First-principles data

VFePd4 (space group P4/mmm) was studied in r²SCAN, where its elastic modulus c11 equals 282 GPa, its elastic modulus c12 equals 90.0 GPa, its elastic modulus c13 equals 141 GPa, its elastic modulus c33 equals 245 GPa, its elastic modulus c44 equals 88.7 GPa and its elastic modulus c66 equals 33.2 GPa.